Simulation summary

[HSE06+D3(BJ)] AuSb2F12 in P-1, neutral H interstitial, 30-atom cell (remark: doubtful: the average over energy may be far from the value at the Fermi level itself, and can even change the other way): density of states within about 0.4 eV of the Fermi level = 0.171 states/eV per atom
[DFT-r2SCAN] Ru2CoCu4Al in R3m, #160, Zn substituting for Al, 1 out of 4: substitution energy = 1.10 eV
[DFT-PBEsol] MnPtNi2 in I-4m2: density of states within about 0.4 eV of the Fermi level = 1.235 states/eV per atom, largest spin moment on one atom = 3.085 μB
[TM] Na2MoF6 in P-31m, #162: density of states within about 0.4 eV of the Fermi level = 0.461 states/eV per atom, spin polarisation near the Fermi level = 100 %, largest spin moment on one atom = 1.706 μB
[optPBE-vdW] SrCa3Ge2 in Pmc2_1, #26, (1 1 0) surface plane, thickness t = 12.8 Å: electron affinity = 2.53 eV
[DFT-HSE06] RbPO3 in P2_1/c, #14, K substituting for Rb, 1 out of 8: lattice constant a = 6.553 Å, lattice constant b = 4.267 Å, lattice constant c = 13.26 Å, mean distance from the doped site to its 7 nearest neighbours = 2.968 Å, change in volume per atom = -0.989 %
[optB88-vdW] Ag2In3 in C2/m, #12, (1 0 0) surface plane, thickness t = 9.0 Å: computed band gap = 0.00 eV
[DFT-HSE06] WMo3S2Se6 in Pm, #6, Ta substituting for Mo (site 2 of 3), 1 out of 6 (remark: doubtful: it includes the strain energy of another functional's geometry): substitution energy = -0.20 eV
[SevenNet-0 (machine-learned potential)] Mg3Ag7Ga2 in I4/mmm, neutral Mg vacancy (12-fold site), 24-atom cell, from the pure elements (remark: doubtful: it relaxed to a cell whose proportions differ from the given one's by over 8%): formation energy = 1.47 eV
[DD-r2SCANH] Al8AsSb7 in P3m1, Cd substituting for Al (site 6 of 8), 1 in 32 (remark: doubtful): computed widest gap near the Fermi level = 0.716 eV, net spin moment of the cell = 0.000 μB, largest spin moment on one atom = 0.000 μB
[optB88-vdW] Ta3NbMoS10 in Cm, #8 (remark: doubtful: the average over energy may be far from the value at the Fermi level itself, and can even change the other way): density of states within about 0.4 eV of the Fermi level = 0.541 states/eV per atom
[r2SCAN+SOC] MgPt2Al in P4/mmm, #123 (remark: doubtful: it includes the strain energy of another functional's geometry): formation energy = -0.99 eV/atom